{"compound": "clean Mo(110)", "system": "reaction iPrOH → C3H7O* + H* (by C-H scission; iPrOH = isopropanol), 1.12 nm² cell", "method": "optB88-vdW//r²SCAN+rVV10", "remark": "r2SCAN+rVV10 missed its lab check on barriers", "activation barrier relative to the adsorbed state [eV]": 0.78, "energy of the transition state with respect to the separated reactants [eV]": -0.30}
{"compound": "gaseous YF", "method": "PBE0-D3(BJ)", "Y-F bond distance, center to ligand [Å]": 1.920, "IAO net atomic charge on the central yttrium atom [e]": 0.48, "q(Y) of the central atom from Bader analysis [e]": 0.77}
{"compound": "gaseous Rh(tfac)3", "system": "tfac: trifluoroacetylacetonato", "method": "PBE0-D3(BJ)", "Rh-O bond distance, center to ligand [Å]": 1.988, "IAO net atomic charge on the central rhodium atom [e]": 1.24, "q(Rh) of the central atom from Bader analysis [e]": 1.54}
{"compound": "gas-phase reaction In(OAc)3 → In(OAc)2 + OAc", "method": "ωB97M(2)//PBE0-D3(BJ)", "remark": "not checked against measurements", "bond dissociation enthalpy (BDE) at 298 K [kJ/mol]": 410.8}
{"compound": "a-ZrF4", "system": "reaction Zr(acac)* + F* + Hacac(g) → Zr(acac)2* + HF(g) at a top Zr atom (originally bonded to 6 F), 1.39 nm² cell", "method": "r²SCAN+rVV10", "remark": "not checked against measurements; a state may be metastable; crowded by its periodic images; one site of one small amorphous model", "reaction energy of the ligand uptake step [eV]": -0.54}
{"compound": "(0001) face of graphite", "system": "one impact of a neutral 30 eV Ar atom, incident along the normal, on a line that passes 0.08 Å from C at the top and 1.36 Å from C at the top, slab at 0 K, depths below the host's highest atom, negative above it", "method": "r²SCAN molecular dynamics", "remark": "one trajectory, not a mean", "net potential-energy increase ΔEp after 1.1 fs [eV]": -0.03, "net potential-energy increase ΔEp after 6.5 fs [eV]": 0.20, "net potential-energy increase ΔEp after 12 fs [eV]": 2.26, "net potential-energy increase ΔEp after 17.9 fs [eV]": 10.26, "net potential-energy increase ΔEp after 22.5 fs [eV]": 15.48, "net potential-energy increase ΔEp after 29.4 fs [eV]": 16.55}
{"compound": "CCHCHC(CC)CC adsorbed on Ru(10-11)", "method": "rev-vdW-DF2", "remark": "this method missed its lab check", "formation energy referenced to gas-phase CH4 and H2 [eV]": 8.19}
{"compound": "gaseous CuCl(NMe3)", "system": "name: chloro(trimethylamine)copper", "method": "ωB97M-V//ωB97X-D3(BJ)", "Cu 3d component of the MO emptied upon vertical ionization [%]": 64, "Cu 4s component of the MO emptied upon vertical ionization [%]": 19, "Cl 3p component of the MO emptied upon vertical ionization [%]": 8, "N 2p component of the MO emptied upon vertical ionization [%]": 5, "RMS radius of the orbital vacated by vertical ionization [Å]": 1.3}
{"compound": "wurtzite Al0.67Sc0.33N with Be on 4.17% of the cation sites and O on 4.17% of the anion sites", "system": "stress-free, one quasi-random Al30Sc16Be2N46O2 cell, single domain", "method": "HSE06", "remark": "the same calculation in r2SCAN+rVV10 missed its lab check", "piezoelectric strain constant d33 [pm/V]": 23.0, "piezoelectric strain constant d31 [pm/V]": -8.2, "piezoelectric strain constant d15 [pm/V]": -2.1, "clamped-film piezoelectric coefficient d33,f along c [pm/V]": 12.78}
{"compound": "SiHF3_ads → SiHF2_ads + F_ads on silicon-terminated NbSi2(10-12)", "method": "harmonic transition-state theory on r²SCAN+rVV10//rev-vdW-DF2", "remark": "the same calculation in rev-vdW-DF2 missed its lab check on barriers", "base-10 logarithm of the forward reaction rate constant in s⁻¹ at 200 °C": 9.0, "base-10 logarithm of the forward reaction rate constant in s⁻¹ at 300 °C": 9.4, "base-10 logarithm of the forward reaction rate constant in s⁻¹ at 400 °C": 9.8, "base-10 logarithm of the per-site reverse rate constant in s⁻¹ at 300 °C and unit coverages": 8.0, "log10 of the reactive sticking coefficient at 300 °C": -3.7}
{"compound": "the gas-phase ion-pair formation e⁻ + W(SiMe3)F5 → WF5⁻ + SiMe3⁺ + e⁻", "method": "PBE0-D3(BJ)//ωB97X-D3(BJ)", "remark": "not checked against measurements", "thermochemical threshold Eth(0 K) [eV]": 5.89}
{"compound": "CdTe", "space_group": "F-43m, No. 216", "system": "APB on (110), after sliding sideways from the ideal structure, with 10×10²⁰ free electrons per cm³", "method": "r2SCAN", "remark": "not checked against measurements", "planar fault energy [mJ/m²]": 607}
{"compound": "gaseous IrO2I2", "system": "name: diiododioxoiridium", "method": "ωB97M-V without VV10//ωB97X-D3(BJ)", "permanent dipole moment (PDM) [D]": 1.79}
{"compound": "a-InGaZnO (In:Ga:Zn = 3:1:2)", "system": "In atom (bonded to 5 O at 2.09 to 2.36 Å), defect-free, quenched sample 4", "method": "r²SCAN with semicore states", "remark": "such values missed their lab check, which had only other elements; a learned potential made the glass", "nuclear quadrupole interaction constant C_Q(¹¹⁵In) [MHz]": -262}
{"compound": "amorphous Ga-Zn-O with Ga:Zn = 1:2", "system": "O atom (bonded to 3 Zn at 1.88 to 1.90 Å), defect-free, quenched sample 1", "method": "LAK on r²SCAN geometries", "remark": "such values missed their lab check; a learned potential made the glass", "C_Q (e²qQ/h) of ¹⁷O [MHz]": 3.65}
{"compound": "reaction 5 TaN(s) + (CH3)3CNH2(g) → Ta5N6(s) + 5/4 C(s) + 11/4 CH4(g)", "method": "optB88-vdW//rev-vdW-DF2", "remark": "not checked against measurements", "electronic energy change of the reaction, ΔE [eV]": -1.55, "reaction Gibbs energy at 200 °C with all gaseous species at partial pressures of 1 bar [eV]": -2.92, "reaction Gibbs energy at 300 °C with all gaseous species at partial pressures of 1 bar [eV]": -3.15, "reaction Gibbs energy at 400 °C with all gaseous species at partial pressures of 1 bar [eV]": -3.38}
{"compound": "Si3N4", "system": "N PKA, β-Si3N4 structure, on a threefold axis, bonded to 3 Si, 182-atom cell at 0 K, kicked about 3° off [0001], 87° from pointing at a bonded neighbour, on a line that passes 0.1 Å from the N atom 2.9 Å ahead, one trajectory after a recoil of 17.2 eV", "method": "r²SCAN molecular dynamics", "kinetic energy of the primary knock-on atom at 26.35 fs [eV]": 0.00, "kinetic energy of the primary knock-on atom at 38.47 fs [eV]": 0.17, "kinetic energy of the primary knock-on atom at 57.77 fs [eV]": 0.30, "kinetic energy of the primary knock-on atom at 88.42 fs [eV]": 0.02, "kinetic energy of the primary knock-on atom at 131.01 fs [eV]": 0.04, "kinetic energy of the primary knock-on atom at 195.22 fs [eV]": 0.09}
{"compound": "Ru in place of one Al atom 2.1 Å below the Al/Ni-terminated NiAl(110) surface", "method": "BEEF-vdW on rescaled rev-vdW-DF2 geometries", "remark": "the same calculation in rev-vdW-DF2 missed its lab check on pure metals", "substitutional energy of Ru at the Al site (μ_Ru and μ_Al from the pure solids) [eV]": 1.83, "ΔE_seg (this site minus the equivalent site at 4.2 Å depth) [eV]": -0.17}
{"compound": "ZrN", "space_group": "Fm-3m, No. 225", "system": "(111) CTB centred on a cation layer", "method": "r2SCAN", "remark": "not checked against measurements", "planar fault energy [mJ/m²]": 43.8}
{"compound": "a-InGaZnO (In:Ga:Zn = 2:1:2)", "system": "O atom (bonded to 2 In and 1 Ga; 1.97 Å from the defect) at interstitial H (charge +1; as a hydroxyl; nearest metals Zn at 2.4 Å, Zn at 2.5 Å, In at 2.8 Å, Ga at 3.0 Å and In at 3.1 Å)", "method": "LAK on r²SCAN geometries", "remark": "such values missed their lab check; a learned potential made the glass", "C_Q (e²qQ/h) of ¹⁷O [MHz]": 3.13}
{"compound": "wurtzite GaN", "space_group": "P63mc", "system": "As on Ga's site, net spin 1 μB at charge +1 and 0 μB at charge 0", "method": "HISS", "remark": "one charge is never the lowest (negative U)", "total mass-weighted distortion ΔQ (+1/0) [amu^½ Å]": 3.18, "largest atomic displacement between the +1 and 0 charge states [Å]": 0.54}
{"compound": "transition state 3 for aqueous-phase rupture of the Si–N bond by H₂O with HF assistance in a Si(NH2)3-N(SiH3)2 cluster representing silicon nitride", "system": "3 further explicit waters, etchant at 1 mol/L, associative path; at this point: 2 H transfers", "method": "B3LYP-D4/C-PCM", "Si–N distance to the leaving group [Å]": 1.768, "magnitude of the unstable-mode frequency [cm^-1]": 599}
{"compound": "amorphous InGaZnO4", "system": "O atom (bonded to 2 In and 1 Ga; to 3 In and 1 Ga without the defect; 2.49 Å from the defect) at an O vacancy (charge 0; the missing O was bonded to 3 In and 1 Ga; nearest metals In at 1.7 Å, In at 2.2 Å, Ga at 2.2 Å, In at 2.3 Å and Ga at 3.5 Å)", "method": "r2SCAN", "remark": "such values missed their lab check; a learned potential made the glass; it may ionize in a larger cell", "C_Q (e²qQ/h) of ¹⁷O [MHz]": 6.47, "ηQ": 0.25}
{"compound": "wurtzite Zn0.67Mg0.33O with Be on 8.33% of the cation sites", "system": "stress-free, one quasi-random Zn28Mg16Be4O48 cell", "method": "r²SCAN+rVV10", "remark": "not checked against measurements", "unit-cell parameter a [Å]": 3.195, "c lattice parameter [Å]": 5.081}